DFT (r2SCAN) predicts that decohesion between adjacent (11-21) planes in hexagonal silicon nitride (Si3N4) (space group P6_3/m, No. 176) (Si-terminated on both sides, β-Si3N4-type lattice, cut where adjacent atomic planes are 0.52 Å apart) has a rigid decohesion energy at an opening of 0.15 Å of 0.314 J/m^2, a rigid decohesion energy at an opening of 0.3 Å of 1.054 J/m^2, a rigid decohesion energy at an opening of 0.45 Å of 2.000 J/m^2, a rigid decohesion energy at an opening of 0.56 Å of 2.745 J/m^2, a rigid decohesion energy at an opening of 0.6 Å of 3.017 J/m^2 and a rigid decohesion energy at an opening of 0.8 Å of 4.343 J/m^2.